Formula, Symmetry, Functional, Mean atomic volume [Å3/atom]
Li2BiIO6, R-3, DFT-r2SCAN, 12